{"compound": "ALD surface step BH3* + Br* → BH2* + HBr* on Mo(110) with 6.2 nm⁻² of preadsorbed Br", "system": "slab area 1.12 × 10⁻¹⁴ cm² per cell", "method": "harmonic transition-state theory on optB88-vdW//rev-vdW-DF2", "remark": "the same calculation in rev-vdW-DF2 missed its lab check on clean surfaces' barriers; the barrier may be too high, as the path starts above the reactants' lowest state", "log₁₀(k1/s⁻¹), forward step, per site with θ = 1 for each adsorbed reactant, T = 200 °C": -14.0, "log₁₀(k1/s⁻¹), forward step, per site with θ = 1 for each adsorbed reactant, T = 300 °C": -9.1, "log₁₀(k1/s⁻¹), forward step, per site with θ = 1 for each adsorbed reactant, T = 400 °C": -5.7, "log₁₀(k_−1/s⁻¹), reverse step, per site with θ = 1 for each reacting adsorbate, T = 300 °C": 6.3}
{"compound": "H2O* + O* → 2 OH* on the Al/Co-terminated CoAl(110) surface", "method": "harmonic transition-state theory on r2SCAN+rVV10//rev-vdW-DF2", "remark": "the same calculation in rev-vdW-DF2 missed its lab check on barriers; a lower minimum lies just before the saddle; the slab's lower magnetic state isn't used", "log₁₀(k1/s⁻¹), forward step, per site with θ = 1 for each adsorbed reactant, T = 200 °C": 13.0, "log₁₀(k1/s⁻¹), forward step, per site with θ = 1 for each adsorbed reactant, T = 300 °C": 13.1, "log₁₀(k1/s⁻¹), forward step, per site with θ = 1 for each adsorbed reactant, T = 400 °C": 13.1}
{"compound": "loss of one H atom from adsorbed CHCHC to the Ni(111) surface, leaving CCHC* and H*", "method": "harmonic transition-state theory on optB88-vdW//rev-vdW-DF2", "remark": "the same calculation in rev-vdW-DF2 missed its lab check on barriers", "log10 k_fwd (s⁻¹) at 200 °C": 5.3, "log10 k_fwd (s⁻¹) at 300 °C": 6.7, "log10 k_fwd (s⁻¹) at 400 °C": 7.7, "log₁₀(k_−1/s⁻¹), reverse step, per site with θ = 1 for each reacting adsorbate, T = 300 °C": 7.8}
{"compound": "adsorbed TiF2 + adsorbed H → adsorbed TiF + adsorbed HF on Si-terminated C54-TiSi2(111)", "method": "harmonic transition-state theory on rev-vdW-DF2", "remark": "this method missed its lab check on barriers; the saddle is only one stage's, and another may be higher; DFT didn't follow the whole path", "log₁₀(k1/s⁻¹), forward step, per site with θ = 1 for each adsorbed reactant, T = 200 °C": -0.7, "log₁₀(k1/s⁻¹), forward step, per site with θ = 1 for each adsorbed reactant, T = 300 °C": 1.7, "log₁₀(k1/s⁻¹), forward step, per site with θ = 1 for each adsorbed reactant, T = 400 °C": 3.4, "log₁₀(k_−1/s⁻¹), reverse step, per site with θ = 1 for each reacting adsorbate, T = 300 °C": 11.5}
{"compound": "the reaction CH4* → CH3* + H* on Si-terminated MnP-type RhSi(011) (axes b < a < c)", "method": "harmonic transition-state theory on optB88-vdW//rev-vdW-DF2", "remark": "the same calculation in rev-vdW-DF2 missed its lab check on barriers", "log10 k_fwd (s⁻¹) at 200 °C": -1.7, "log10 k_fwd (s⁻¹) at 300 °C": 0.4, "log10 k_fwd (s⁻¹) at 400 °C": 1.8, "log₁₀(k_−1/s⁻¹), reverse step, per site with θ = 1 for each reacting adsorbate, T = 300 °C": -0.7, "log10 of the reactive uptake coefficient per gas-surface collision at T = 300 °C": -10.6}
{"compound": "surface reaction AlH(CH3)2_ads → AlH(CH3)_ads + CH3_ads on RuAl(100), Al termination", "method": "harmonic transition-state theory on r2SCAN+rVV10//rev-vdW-DF2", "remark": "the same calculation in rev-vdW-DF2 missed its lab check on barriers; the saddle has no imaginary mode on a rigid slab", "log10 k_fwd (s⁻¹) at 200 °C": 4.0, "log10 k_fwd (s⁻¹) at 300 °C": 5.4, "log10 k_fwd (s⁻¹) at 400 °C": 6.5, "log₁₀(k_−1/s⁻¹), reverse step, per site with θ = 1 for each reacting adsorbate, T = 300 °C": 10.5, "log10 of the reactive uptake coefficient per gas-surface collision at T = 300 °C": 0.0}
{"compound": "the reaction CH3NH2* → CH3NH* + H* on Si-terminated IrSi(011) (axes b < a < c)", "method": "harmonic transition-state theory on optB88-vdW//rev-vdW-DF2", "remark": "the same calculation in rev-vdW-DF2 missed its lab check on barriers", "log10 k_fwd (s⁻¹) at 200 °C": 6.5, "log10 k_fwd (s⁻¹) at 300 °C": 7.7, "log10 k_fwd (s⁻¹) at 400 °C": 8.5, "log₁₀(k_−1/s⁻¹), reverse step, per site with θ = 1 for each reacting adsorbate, T = 300 °C": 6.5, "log10 of the reactive uptake coefficient per gas-surface collision at T = 300 °C": 0.0}
{"compound": "reaction Al(MeCp)I* → AlI* + (MeCp)* on Al/Sc-terminated Al3Sc(111)", "method": "harmonic transition-state theory on rev-vdW-DF2", "remark": "this method missed its lab check on barriers; an adsorbate has partly split", "log10 k_fwd (s⁻¹) at 200 °C": 9.5, "log10 k_fwd (s⁻¹) at 300 °C": 9.9, "log10 k_fwd (s⁻¹) at 400 °C": 10.2}
{"compound": "loss of one Cl atom from adsorbed BHCl to the Rh(111) surface, leaving BH* and Cl*", "method": "harmonic transition-state theory on rev-vdW-DF2", "remark": "this method missed its lab check on barriers", "log10 k_fwd (s⁻¹) at 200 °C": 11.6, "log10 k_fwd (s⁻¹) at 300 °C": 11.7, "log10 k_fwd (s⁻¹) at 400 °C": 11.9, "log₁₀(k_−1/s⁻¹), reverse step, per site with θ = 1 for each reacting adsorbate, T = 300 °C": 4.8}
{"compound": "loss of one Cl atom from adsorbed BCl3 to the Ru(0001) surface, leaving BCl2* and Cl*", "method": "harmonic transition-state theory on RPBE//rev-vdW-DF2", "log10 k_fwd (s⁻¹) at 200 °C": 12.2, "log10 k_fwd (s⁻¹) at 300 °C": 12.3, "log10 k_fwd (s⁻¹) at 400 °C": 12.4, "log₁₀(k_−1/s⁻¹), reverse step, per site with θ = 1 for each reacting adsorbate, T = 300 °C": 4.7, "log10 of the reactive uptake coefficient per gas-surface collision at T = 300 °C": -1.6}
{"compound": "reaction Ti(CH3CH(CH3)O)2(NH)* → Ti(CH3CH(CH3)O)2N* + H* on N/Ti-terminated TiN(100)", "method": "harmonic transition-state theory on optB88-vdW//rev-vdW-DF2", "remark": "the same calculation in rev-vdW-DF2 missed its lab check on barriers", "log10 k_fwd (s⁻¹) at 200 °C": -0.4, "log10 k_fwd (s⁻¹) at 300 °C": 1.7, "log10 k_fwd (s⁻¹) at 400 °C": 3.3, "log₁₀(k_−1/s⁻¹), reverse step, per site with θ = 1 for each reacting adsorbate, T = 300 °C": 7.0}
{"compound": "reaction Al(CH3)(Cp)* → Al(CH3)* + (Cp)* on Al/Rh-terminated RhAl(110)", "method": "harmonic transition-state theory on optB88-vdW//rev-vdW-DF2", "remark": "the same calculation in rev-vdW-DF2 missed its lab check on barriers", "log10 k_fwd (s⁻¹) at 200 °C": 11.0, "log10 k_fwd (s⁻¹) at 300 °C": 11.5, "log10 k_fwd (s⁻¹) at 400 °C": 11.8, "log₁₀(k_−1/s⁻¹), reverse step, per site with θ = 1 for each reacting adsorbate, T = 300 °C": 9.4}
{"compound": "elementary step SiHCl* + * → SiH* + Cl* on NbSi2(10-12) with Si termination", "method": "harmonic transition-state theory on RPBE//rev-vdW-DF2", "remark": "the saddle is mainly another motion than the bond's breaking", "log10 k_fwd (s⁻¹) at 200 °C": 7.5, "log10 k_fwd (s⁻¹) at 300 °C": 8.4, "log10 k_fwd (s⁻¹) at 400 °C": 9.0, "log₁₀(k_−1/s⁻¹), reverse step, per site with θ = 1 for each reacting adsorbate, T = 300 °C": 6.0}
{"compound": "conversion of surface-bound WCl5 and BH2 into surface-bound WCl4 and BH2Cl on W(110)", "method": "harmonic transition-state theory on optB88-vdW//rev-vdW-DF2", "remark": "the same calculation in rev-vdW-DF2 missed its lab check on barriers; only an estimate, as no saddle converged", "log₁₀(k1/s⁻¹), forward step, per site with θ = 1 for each adsorbed reactant, T = 200 °C": 10.2, "log₁₀(k1/s⁻¹), forward step, per site with θ = 1 for each adsorbed reactant, T = 300 °C": 10.4, "log₁₀(k1/s⁻¹), forward step, per site with θ = 1 for each adsorbed reactant, T = 400 °C": 10.5, "log₁₀(k_−1/s⁻¹), reverse step, per site with θ = 1 for each reacting adsorbate, T = 300 °C": 11.1}
{"compound": "the reaction SiF2I* → SiF2* + I* on Si-terminated tetragonal WSi2(112)", "method": "harmonic transition-state theory on RPBE//rev-vdW-DF2", "remark": "the saddle has no imaginary mode on a rigid slab; the surface itself rearranges", "log10 k_fwd (s⁻¹) at 200 °C": 8.4, "log10 k_fwd (s⁻¹) at 300 °C": 9.0, "log10 k_fwd (s⁻¹) at 400 °C": 9.5, "log₁₀(k_−1/s⁻¹), reverse step, per site with θ = 1 for each reacting adsorbate, T = 300 °C": 7.0}
{"compound": "elementary step Ni(CH2CHCH2)2* + * → Ni(CH2CHCH2)(CH2CCH2)* + H* on NiSi2(111) with Si termination", "method": "harmonic transition-state theory on r2SCAN+rVV10//rev-vdW-DF2", "remark": "the same calculation in rev-vdW-DF2 missed its lab check on barriers; the barrier may be too low, as DFT didn't follow the whole path", "log10 k_fwd (s⁻¹) at 200 °C": -1.0, "log10 k_fwd (s⁻¹) at 300 °C": 1.6, "log10 k_fwd (s⁻¹) at 400 °C": 3.4, "log₁₀(k_−1/s⁻¹), reverse step, per site with θ = 1 for each reacting adsorbate, T = 300 °C": 2.1, "log10 of the reactive uptake coefficient per gas-surface collision at T = 300 °C": 0.0}
{"compound": "surface reaction CH2NH_ads → CH2_ads + NH_ads on TaSi2(10-12), Si termination", "method": "harmonic transition-state theory on rev-vdW-DF2", "remark": "this method missed its lab check on barriers; the surface itself rearranges", "log10 k_fwd (s⁻¹) at 200 °C": 3.8, "log10 k_fwd (s⁻¹) at 300 °C": 5.5, "log10 k_fwd (s⁻¹) at 400 °C": 6.7, "log₁₀(k_−1/s⁻¹), reverse step, per site with θ = 1 for each reacting adsorbate, T = 300 °C": -4.0, "log10 of the reactive uptake coefficient per gas-surface collision at T = 300 °C": 0.0}
{"compound": "dissociation of BH2OCH(CH2N(CH3)2)(CH3)* into dmap* and BH2* on the Cu(111) surface", "system": "dmap: 1-dimethylamino-2-propoxide", "method": "harmonic transition-state theory on rev-vdW-DF2", "remark": "this method missed its lab check on barriers", "log10 k_fwd (s⁻¹) at 200 °C": 0.8, "log10 k_fwd (s⁻¹) at 300 °C": 2.9, "log10 k_fwd (s⁻¹) at 400 °C": 4.4, "log₁₀(k_−1/s⁻¹), reverse step, per site with θ = 1 for each reacting adsorbate, T = 300 °C": 9.7, "log10 of the reactive uptake coefficient per gas-surface collision at T = 300 °C": -9.2}
{"compound": "cyclo[CH(SiH2)CHCHCHCH](ads) → cyclo[CH(SiH)CHCHCHCH](ads) + H(ads) on the Ni-terminated (100) surface of δ-Ni2Si, indexed with b < a < c", "method": "harmonic transition-state theory on optB88-vdW//rev-vdW-DF2", "remark": "the same calculation in rev-vdW-DF2 missed its lab check on barriers", "log10 k_fwd (s⁻¹) at 200 °C": 10.6, "log10 k_fwd (s⁻¹) at 300 °C": 11.2, "log10 k_fwd (s⁻¹) at 400 °C": 11.5, "log₁₀(k_−1/s⁻¹), reverse step, per site with θ = 1 for each reacting adsorbate, T = 300 °C": 12.0}
{"compound": "reaction CH3N* → CH2N* + H* on Si-terminated ZrSi2(021) (axes c < a < b)", "method": "harmonic transition-state theory on rev-vdW-DF2", "remark": "this method missed its lab check on barriers", "log10 k_fwd (s⁻¹) at 200 °C": 5.0, "log10 k_fwd (s⁻¹) at 300 °C": 6.3, "log10 k_fwd (s⁻¹) at 400 °C": 7.2, "log₁₀(k_−1/s⁻¹), reverse step, per site with θ = 1 for each reacting adsorbate, T = 300 °C": 7.4}
{"compound": "conversion of surface-bound Zn(C2H5)2 and IrF6 into surface-bound Zn(C2H5)2F and IrF5 on Ir(111)", "method": "harmonic transition-state theory on rev-vdW-DF2", "remark": "this method missed its lab check on barriers; the path may rise further; only an estimate, as no saddle converged; a reactant or product has no intact minimum", "log₁₀(k1/s⁻¹), forward step, per site with θ = 1 for each adsorbed reactant, T = 200 °C": 6.8, "log₁₀(k1/s⁻¹), forward step, per site with θ = 1 for each adsorbed reactant, T = 300 °C": 7.8, "log₁₀(k1/s⁻¹), forward step, per site with θ = 1 for each adsorbed reactant, T = 400 °C": 8.5}
{"compound": "the reaction CCCC* → 2 C2* on Al/Ni-terminated NiAl(110)", "method": "harmonic transition-state theory on optB88-vdW//rev-vdW-DF2", "remark": "the same calculation in rev-vdW-DF2 missed its lab check on barriers", "log10 k_fwd (s⁻¹) at 200 °C": 6.2, "log10 k_fwd (s⁻¹) at 300 °C": 7.2, "log10 k_fwd (s⁻¹) at 400 °C": 8.0, "log₁₀(k_−1/s⁻¹), reverse step, per site with θ = 1 for each reacting adsorbate, T = 300 °C": 1.2}
{"compound": "surface reaction SiClOH_ads → OH_ads + SiCl_ads on Mo3Si(110), Si termination", "method": "harmonic transition-state theory on rev-vdW-DF2", "remark": "this method missed its lab check on barriers", "log10 k_fwd (s⁻¹) at 200 °C": 8.6, "log10 k_fwd (s⁻¹) at 300 °C": 9.4, "log10 k_fwd (s⁻¹) at 400 °C": 9.9, "log₁₀(k_−1/s⁻¹), reverse step, per site with θ = 1 for each reacting adsorbate, T = 300 °C": 10.1}
{"compound": "elementary step SiHF2* + * → SiF2* + H* on CoSi2(111) with Si termination", "method": "harmonic transition-state theory on rev-vdW-DF2", "remark": "this method missed its lab check on barriers", "log10 k_fwd (s⁻¹) at 200 °C": 9.2, "log10 k_fwd (s⁻¹) at 300 °C": 9.7, "log10 k_fwd (s⁻¹) at 400 °C": 10.1, "log₁₀(k_−1/s⁻¹), reverse step, per site with θ = 1 for each reacting adsorbate, T = 300 °C": 8.4}